Calculated properties

DFT-HSE06 gives an O vacancy near the SiO₂/Si₀.₇₅Ge₀.₂₅(110) interface, with Si₀.₇₅Ge₀.₂₅ strained to Si (distance to interface 1 = 5.1 Å, in a-SiO₂, Si coordination number 2) (remark: one site in one model; one charge is only metastable; the carrier is trapped on other atoms nearby; its rebonding leaves an atom further out short of a bond; the defect moves or rebonds away from this site; this method missed its lab check) a +1/0 trap level above the Si₀.₇₅Ge₀.₂₅ valence band edge of -1.24 eV, an Ec − E(+1/0), Si₀.₇₅Ge₀.₂₅ of 2.13 eV, a +1/0 trap level above the valence band edge of amorphous SiO₂ of 2.58 eV and a depth of the (+1/0) defect level below the conduction band edge of amorphous SiO₂ of 4.89 eV.